DFT results

r2SCAN+SOC predicts that Mo-site W (WMo) in molybdenum gallium silicide (Mo₆GaSi) (Pm-3) (on 1 of 24 sublattice sites) has a substitution energy of 0.37 eV.
r²SCAN predicts that the (11-20) surface plane of strontium nickel germanide (SrNi₂Ge) (R-3m) (4.1 Å slab) has a density of electronic states g(E) within roughly 0.2 eV on either side of the Fermi level of 0.404 states/eV per atom.
GGA-PBEsol predicts that the (11-20) surface plane of mercury bismuth arsenide (HgBiAs) (P3m1) (4.1 Å slab) has a theoretical lowest direct bandgap of 0.865 eV.
r²SCAN predicts that the (11-20) surface of ScVO3 (R-3) (10.3 Å film) has an E_vac − E_CBM of 3.68 eV.